{"formula": "YZr3", "sg": "P63/mmc, #194", "case": "(10-11) facet, d_slab = 7.7 Å", "xc": "WC", "electron work function [eV]": 2.8}
{"formula": "MnHfSb2", "sg": "P-3m1, #164", "case": "(10-10) facet, d_slab = 13.7 Å", "xc": "HSE12", "remark": "doubtful", "electron work function [eV]": 4.9}
{"formula": "La2Y3", "sg": "R-3m", "case": "(11-20) surface, 5.4 Å film", "xc": "HSE12", "electron work function [eV]": 2.8}
{"formula": "Ca2ScO3", "sg": "Immm", "case": "(001) surface, 14.8 Å film", "xc": "MS0", "electron work function [eV]": 3.5}
{"formula": "HfTaGe", "sg": "P4/nmm, #129", "case": "(001) facet, d_slab = 7.4 Å", "xc": "PBEsol", "electron work function [eV]": 3.3}
{"formula": "Mn3Zn2Ga2", "sg": "C2/m", "case": "(100) surface, 13.4 Å film", "xc": "PBEsol", "electron work function [eV]": 4.3}
{"formula": "La3Pd", "sg": "Pnma, #62", "case": "(100) facet, d_slab = 10.8 Å", "xc": "r²SCAN+SOC", "electron work function [eV]": 2.9}
{"formula": "D019 MoCo3", "case": "(0001) facet, d_slab = 4.0 Å", "xc": "PBEsol", "electron work function [eV]": 5.1}
{"formula": "Au2Zn2In", "sg": "I4/mmm", "case": "(100) surface, 9.2 Å film", "xc": "optB88-vdW", "electron work function [eV]": 4.5}
{"formula": "AuBi", "sg": "Fm-3m", "case": "(110) surface, 18.6 Å film", "xc": "v2-sregTM", "electron work function [eV]": 4.5}
{"formula": "Ca2PdCuAl4", "sg": "Amm2", "case": "(010) surface, 8.3 Å film", "xc": "HISS", "electron work function [eV]": 3.9}
{"formula": "Sr2CaAg3", "sg": "P-3m1, #164", "case": "(10-10) facet, d_slab = 13.9 Å", "xc": "PBEsol", "electron work function [eV]": 2.8}
{"formula": "LaAgAl4Ge2", "sg": "R-3m", "case": "(10-10) surface, 4.9 Å film", "xc": "HSE06", "electron work function [eV]": 4.5}
{"formula": "La5Cu4Zn", "sg": "P4/mmm, #123", "case": "(101) facet, d_slab = 3.5 Å", "xc": "r²SCAN", "electron work function [eV]": 2.8}
{"formula": "Ca4Ag2Ga", "sg": "R-3m, #166", "case": "(10-11) facet, d_slab = 4.4 Å", "xc": "PBEsol", "electron work function [eV]": 2.5}
{"formula": "In4GaTe3Se2", "sg": "R-3m", "case": "(11-20) surface, 8.4 Å film", "xc": "HSE06", "electron work function [eV]": 4.4}
{"formula": "Ca2BiAs", "sg": "P4/mmm, #123", "case": "(110) facet, d_slab = 5.0 Å", "xc": "PBEsol", "electron work function [eV]": 3.6}
{"formula": "Ti3Zn2N", "sg": "P4132, #213", "case": "(001) facet, d_slab = 10.1 Å", "xc": "r²SCAN", "electron work function [eV]": 3.7}
{"formula": "NbW", "sg": "P4/nmm, #129", "case": "(110) facet, d_slab = 11.2 Å", "xc": "LDA", "electron work function [eV]": 4.2}
{"formula": "VPtB", "sg": "Cmcm, #63", "case": "(001) facet, d_slab = 4.4 Å", "xc": "r²SCAN+SOC", "electron work function [eV]": 4.9}
{"formula": "Co4NiCu2", "sg": "R3m", "case": "(11-20) surface, 6.1 Å film", "xc": "WC", "electron work function [eV]": 4.3}
{"formula": "TiCo", "sg": "Cmcm", "case": "(001) surface, 4.0 Å film", "xc": "HSE06", "electron work function [eV]": 4.0}
{"formula": "SnSi3C", "sg": "R3m, #160", "case": "(11-20) facet, d_slab = 5.5 Å", "xc": "HSE06", "electron work function [eV]": 4.6}
{"formula": "AgAuCuSn", "sg": "P3m1, #156", "case": "(11-20) facet, d_slab = 4.2 Å", "xc": "rev-vdW-DF2", "electron work function [eV]": 4.6}
{"formula": "Zr6N2O", "sg": "Pnnm, #58", "case": "(001) facet, d_slab = 14.6 Å", "xc": "vdW-DF2", "electron work function [eV]": 3.5}
{"formula": "KZrTe2", "case": "film with its surfaces parallel to the (11-20) planes, around 8 Å in thickness, indices relative to the ordered structure's axes, outermost K exchanged for Cs", "xc": "HSE06", "electron work function [eV]": 2.9}
{"formula": "TmPd2Sn", "sg": "Fm-3m", "case": "(110) surface, 4.7 Å film", "xc": "PBEsol+SOC", "electron work function [eV]": 3.1}
{"formula": "Cu3Si", "sg": "Pm-3m, #221", "case": "(111) facet, d_slab = 4.2 Å", "xc": "PBEsol", "electron work function [eV]": 4.8}
{"formula": "TiBi4", "sg": "C2/c, #15", "case": "(001) facet, d_slab = 6.8 Å", "xc": "r²SCAN", "remark": "doubtful: the cells may differ in a second way, such as a distortion that only some of them made, so their differences needn't come from the stated change", "electron work function [eV]": 4.3}
{"formula": "MgScNi", "sg": "P4/mmm, #123", "case": "(101) facet, d_slab = 9.1 Å", "xc": "vdW-DF2", "electron work function [eV]": 3.8}
{"formula": "CoPt2Ni4", "case": "film with its surfaces parallel to the (100) planes, around 8 Å in thickness, indices relative to the ordered structure's axes, outermost Pt exchanged for Pd", "xc": "HSE06", "remark": "doubtful", "electron work function [eV]": 4.1}
{"formula": "Mg2PtSn", "sg": "P4/mmm, #123", "case": "(110) facet, d_slab = 4.4 Å", "xc": "PBEsol", "electron work function [eV]": 3.9}